Simulation summary

Calculations on Ru2YCP (Cmcm) with PBEsol yield a DOS within ~0.4 eV of E_F of 0.361 states/eV per atom.
Calculations on a neutral H interstitial defect (H_i) in Zr7C2N5 (C2/m) (42-atom cell) with GAM yield a DOS within ~0.4 eV of E_F of 0.292 states/eV per atom.